DFT results

triclinic Cu4NiSi2S7 (P1), neutral vacancy on the sulfur sublattice, site 1a at 0.8 0.14 0.21, S-rich by r2SCAN → defect formation energy 2.60 eV